Simulation summary

r2SCAN+rVV10 run on a free-standing (112) film of 8 cation layers cut from tetragonal (P42/nmc) Hf0.5Zr0.5O2, indexed on a 3.6 × 3.6 × 5.2 Å cell, Hf and Zr in alternate planes, with 3 × (O added as a peroxide) on each face per 37 Å² cell (remark: not checked against measurements; it may have no barrier to the lower form; only metastable) finished: change from the bulk in the spacing between cation layers 1 and 2 (counted from the face with the higher vacuum level) = -2.4 %, change from the bulk in the spacing between cation layers 2 and 3 (counted from the face with the higher vacuum level) = -0.9 %, change from the bulk in the spacing between cation layers 3 and 4 (counted from the face with the higher vacuum level) = 3.7 %, change from the bulk in the spacing between cation layers 4 and 5 (counted from the face with the higher vacuum level) = -3.5 %, change from the bulk in the spacing between cation layers 5 and 6 (counted from the face with the higher vacuum level) = 2.5 %, change from the bulk in the spacing between cation layers 6 and 7 (counted from the face with the higher vacuum level) = 1.9 %
binary-encounter-Bethe (BEB) theory on Hartree-Fock orbitals with an ωB97M-V threshold run on gaseous SiF3(NMe2), name: (dimethylamino)trifluorosilane (remark: not checked against measurements) finished: peak total electron-impact ionization cross section = 11.8 Å², electron energy at the peak of the ionization cross section = 96 eV
r2SCAN+rVV10//rev-vdW-DF2 run on the reaction NH3* + I* → NH2* + HI* on Ru(0001) (remark: the same calculation in rev-vdW-DF2 missed its lab check; only an estimate, as no saddle converged; the top lies below the separated reactants or products) finished: activation barrier from the separately adsorbed reactants = 2.30 eV
r2SCAN with HSE06 band edges run on ZnInGaO4 (indium gallium zinc oxide) in R3m, Na(i), with the pure elements as reservoirs (remark: a lower state may be missing; not checked against measurements) finished: formation energy with Fermi level in mid gap = -0.89 eV, most stable charge with Fermi level in mid gap = 1 e
a collision-limit estimate on PBE0-D3(BJ) run on the gas-phase reaction Hf(OH)(OMe)3 → Hf(OMe)3 + OH (remark: not checked against measurements) finished: log10 of an upper bound on the high-pressure rate constant in s⁻¹ (200 °C) = -38.9, log10 of an upper bound on the high-pressure rate constant in s⁻¹ (300 °C) = -28.8, log10 of an upper bound on the high-pressure rate constant in s⁻¹ (400 °C) = -21.8
TASK on r2SCAN geometries run on Mo-substituted In2O3 (Ia-3, 6.25% of the In sublattice, dopant concentration 1.9×10²¹ cm⁻³), periodic array of neutral dopants, site beside 6 O, at the undoped r2SCAN lattice, site symmetry -3, no spin-orbit coupling (remark: not checked against measurements; another form is close in energy, and other methods may prefer it) finished: computed gap between the doped cell's filled and empty bands (at the sampled k-points) = 0.162 eV
r2SCAN ΔSCF on r2SCAN+rVV10 geometries run on Si3N4(0001) (β phase, NH2: 6.0 nm⁻², NH: 6.0 nm⁻²), C atom (in C8H8O2Ru; bonded to H, 2 C and Ru; C-C 1.42 to 1.43 Å, C-Ru 2.16 Å; one of 2 alike) of the adsorbed product of the step Ru(chd)(CO)3 → Ru(chd)(CO)2* + CO (chd = 1,3-cyclohexadiene), coverage 0.67 per nm² (remark: its lab check passed, but had no case like this; the product may have lower forms) finished: core-level C 1s binding energy (from the vacuum level of the adsorbate-free surface, calibrated to one measured line) = 288.93 eV
rev-vdW-DF2 on r2SCAN+rVV10 geometries run on organosilicate glass (SiCOH) with CH3/Si = 1/3 (Si30C10O55H30 model), reaction Si-CH3 + HF → Si-F + CH4 of one molecule with one Si-CH3 bond, at one 1.84 Å bond picked as typical, with the attacked Si bonded to 3 O and 1 C, and the leaving C to 3 H and 1 Si at angles of 111°, 111° and 111° to the bond (remark: not checked against measurements; the glass is a bond-switching model) finished: energy of the molecule beside the bond before it reacts (relative to the free gas and the empty glass) = -0.52 eV
PBE0-D3(BJ)/SMD//B3LYP-D4 run on F⁻-induced scission of the Ge-H bond of Ge(GeH3)2F-H (a Ge model cluster) in water, 3 further explicit waters, etchant at 1 mol/L, associative path (remark: this method missed its lab check; a structure keeps a stray imaginary mode) finished: Gibbs energy of the product complex relative to the separated reactants (25 °C) = 22.0 kJ/mol
r2SCAN + Boltzmann transport with a constant mean free path run on Lu6Ni2Sn in Immm, r2SCAN structure, axes a < b < c (remark: this method missed its lab check; the bands' parts of the mean Hall coefficient nearly cancel, so unequal scattering could change even its sign) finished: ordinary weak-field Hall coefficient at 295 K (negative if electron-like) (field along a) = -6.63 ×10⁻¹⁰ m³/C, ordinary weak-field Hall coefficient at 295 K (negative if electron-like) (field along b) = 7.86 ×10⁻¹⁰ m³/C, ordinary weak-field Hall coefficient at 295 K (negative if electron-like) (field along c) = 3.33 ×10⁻¹⁰ m³/C, ordinary weak-field Hall coefficient at 295 K (negative if electron-like) (averaged over directions) = 1.52 ×10⁻¹⁰ m³/C
r2SCAN+rVV10 run on polar orthorhombic Hf0.5Zr0.5O2 (space group 29) with cation-site Ca at 3.12% and compensating O vacancies on 1.56% of the O sublattice, clamped to the polar phase's (001) plane at +1% biaxial strain, in its own lowest orientation, one quasi-random Zr16Hf15CaO63 cell finished: effective coordination number of Ca = 5.9, mean bond length of Ca = 2.304 Å, effective coordination number of Hf = 6.7, mean bond length of Hf = 2.132 Å, effective coordination number of Zr = 6.6, mean bond length of Zr = 2.146 Å
r2SCAN+rVV10 run on a-SiO2 with an OH site density of 4.1 sites/nm², reaction APTES → C9H22NO3Si* + H* (by N-H scission, opening one of the surface's Si-O bonds; APTES = (3-aminopropyl)triethoxysilane), 1.45 nm² cell (remark: not checked against measurements; one patch of a glass that a learned potential made; the slab has a lower form) finished: reaction energy (from the separated reactants to the adsorbed products) = -1.40 eV
r2SCAN on r2SCAN+rVV10 geometries run on bare RuAl(110), Cl atom (bonded to S, and to Ru of the surface) of intact adsorbed SOCl2, coverage 1.00 per nm² (remark: partly dissociated, with a bond stretched by over 18%; at best metastable, as a reacted form is lower) finished: Bader charge of Cl (ground state) = -0.41 e, Bader charge of Cl (with the core hole, counting its charge) = 0.02 e, adsorbate's gain of Bader electrons with the core hole (which overstates the charge transfer) = 0.66
ωB97M-V//ωB97X-D3(BJ) run on the gas-phase dissociative ionization e⁻ + SiF3(OEt) → SiF3⁺ + OEt + 2 e⁻ (remark: not checked against measurements; a structure keeps a stray imaginary mode) finished: thermochemical threshold energy at 0 K = 14.39 eV
scalar-relativistic ωB97M-V run on an isolated pair of neutral He and Re atoms, lowest electronic state found, relative to the separate atoms (remark: not checked against measurements) finished: interaction energy (0.1 Å apart) = 9245.7 eV, interaction energy (0.125 Å apart) = 6319.1 eV, interaction energy (0.15 Å apart) = 4514.4 eV, interaction energy (0.2 Å apart) = 2501.3 eV, interaction energy (0.25 Å apart) = 1518.4 eV, interaction energy (0.3 Å apart) = 992.6 eV
r2SCAN+rVV10 run on adsorbed Ta cluster of size n = 4 on Ir(111), unreacted with the surface (remark: this method missed its lab check; rests on an intact structure that is metastable against reacting with the surface) finished: energy of the heaped or upright form less the flat-lying form = 1.43 eV
r2SCAN on r2SCAN+rVV10 geometries run on hydrogenated amorphous silicon carbide (SiC:H) with 42% H (modelled as Si40C44H60), one Ar atom, at one cell's lowest site, centred 2.3 Å from the nearest atom of the undisturbed glass, closest contact Ar to H 2.39 Å (remark: not checked against measurements; the glass is a bond-switching model) finished: solution energy (from the free gas, negative if bound) = 0.29 eV
HISS run on hexagonal gallium nitride, W(i), net spin 0 μB at charge +4 and 1 μB at charge +3, in a metastable form at charge +4 (remark: such values missed their lab check) finished: vertical emission energy if radiative (electron capture at charge +4) = 2.17 eV, vertical photoionization energy (electron release from charge +3) = 3.64 eV, vertical emission energy if radiative (hole capture at charge +3) = 0.42 eV, vertical photoionization energy (hole release from charge +4) = 1.89 eV
r2SCAN+rVV10 run on diamond(111) with one C–H bond at each surface C atom, band of the bend of CH bonded to three C (mixed with the umbrella of CH3 bonded to Si; 7 modes per cell) at the reacting site after the step C-H* + SiMe3(NMe2) → C-SiMe3* + HNMe2, 0.9 nm² cell (remark: not checked against measurements; the product may have lower forms) finished: infrared intensity (per cell, field normal to the surface) = 12 km/mol
rev-vdW-DF2//PBE0-D3(BJ) run on the gas-phase reaction SiH3N(CH3)2 → SiH3NCH3 + CH3 (remark: not checked against measurements) finished: reaction enthalpy at 298 K = 346.4 kJ/mol
rev-vdW-DF2//r2SCAN+rVV10 run on initially bare Mo(110), after adsorbing 1.2 Br per nm², reaction Br(g) → Br(surface), 0.84 nm² cell (remark: r2SCAN+rVV10 missed its lab check) finished: mean reaction energy (from zero up to this coverage) = -4.06 eV
r2SCAN+rVV10 run on Si2Cl6 adsorbed on Si(100)-(2×1), with one H on each dimer atom, coverage 0.85 per nm², intact finished: shortest nonbonded distance from adsorbate Si to surface H = 2.76 Å, largest change in Si-Si bond length on adsorption = 0.033 Å, largest change in Si-Cl bond length on adsorption = 0.005 Å
r²SCAN run on tetragonal (P42/nmc) phase of HfO2 doped with Sr on 9.38% of cation sites, with 4.69% of the O sites vacant for charge compensation, stress-free, one quasi-random Hf29Sr3O61 cell (remark: not checked against measurements; the tetragonal cell is distorted, and is tetragonal only on average) finished: mean optical permittivity = 4.55
RPBE run on the Σ39 (752)[-111] symmetric tilt grain boundary in bcc Ta (remark: the same calculation in r2SCAN missed its lab check) finished: grain boundary energy = 1.262 J/m²
ωB97M-V//ωB97X-D3(BJ) run on gas-phase F⁻ elimination from CH2FCHF2⁻ (a complex of weakly interacting fragments) to form CH2FCHF, parent molecule: 1,1,2-trifluoroethane (remark: not checked against measurements; the ion is at best metastable) finished: dissociation energy at 0 K = 1.26 eV
HSE06 on r2SCAN geometries run on a-In–Ga–Zn–O with cation ratio In:Ga:Zn = 1:1:2, O atom (bonded to 2 Ga and 1 Zn at 1.91 to 1.95 Å), defect-free, quenched sample 6 (remark: such values missed their lab check; a learned potential made the glass) finished: quadrupole coupling C_Q of ¹⁷O = 4.72 MHz
r2SCAN on HSE06 geometries run on 4H-SiC in P63mc, C on Si's site next to a vacancy of Si, 4H polytype, charge -3, spin 1/2, on the hexagonal site of Si and the quasi-cubic site of Si, about Cs symmetry, nucleus: Si with 4 C at 1.87 to 1.89 Å, 4.64 Å from the atom with the most spin, mean of 2 alike finished: net spin on the atom (in its Voronoi cell) = 0.008 electrons
r2SCAN on r2SCAN+rVV10 geometries run on vanadium-doped 2H-MoS2 (P63/mmc) at a doping level of 3.7×10²⁰ atoms/cm³ (2% Mo-site substitution), bulk layered crystal, periodic array of neutral dopants, at the undoped r2SCAN+rVV10 lattice, no spin-orbit coupling (remark: not checked against measurements) finished: dopant scattering potential for holes (rms matrix element times cell volume, between states 0.46 Å⁻¹ apart and 0.31 eV from the band edge) = 110 eV Å³
r2SCAN+rVV10//rev-vdW-DF2 run on surface step SiI(ads) → I(ads) + Si(ads) on CoSi2(111) with Si termination (remark: the same calculation in rev-vdW-DF2 missed its lab check) finished: activation barrier from the adsorbed reactant = 0.73 eV
ωB97M-V/SMD//B3LYP-D4 with no outer waters run on aqueous [MnF3(H2O)3]⁻, distorted octahedral, sextet finished: HOMO energy = -8.829 eV, LUMO energy (may be a diffuse state) = 0.718 eV, continuum solvation energy = -346.0 kJ/mol, dipole moment (about the center of mass) = 12.84 D
a collision-limit estimate on ωB97M(2)//PBE0-D3(BJ) run on gas-phase reaction SiF3(NHiPr) → SiF3 + NHiPr (remark: not checked against measurements) finished: log10 of an upper bound on the high-pressure rate constant in s⁻¹ (200 °C) = -33.1, log10 of an upper bound on the high-pressure rate constant in s⁻¹ (300 °C) = -23.9, log10 of an upper bound on the high-pressure rate constant in s⁻¹ (400 °C) = -17.4
PBE0-D3(BJ)//ωB97X-D3(BJ) run on gas-phase dissociative electron attachment e⁻ + Ta(NEtMe)3 → Ta(NEtMe)2 + NEtMe⁻ (remark: not checked against measurements) finished: thermochemical threshold energy at 0 K = 3.04 eV